Computed values

tetragonal Ba$_{2}$TiO$_{4}$ in I4/mmm, (001) facet, thickness t = 20.2 Å by GGA-PBE => CBM depth below vacuum 1.39 eV
monoclinic InAlS$_{3}$ in Cm, 2D sheet, 3-layer stack by PBE+D3 (remark: doubtful) => CBM depth below vacuum 5.45 eV
romarchite (SnO), 2D sheet, 1 monolayer by DFT-LDA => CBM depth below vacuum 2.47 eV [experiment: SnO (P4/nmm): electron affinity 3.8 eV (printed film about 4 nm thick, UPS)]
hexagonal PbCdSSe in P6$_{3}$mc, (10-10) facet, thickness t = 7.1 Å by HSE06@PBE => CBM depth below vacuum 3.49 eV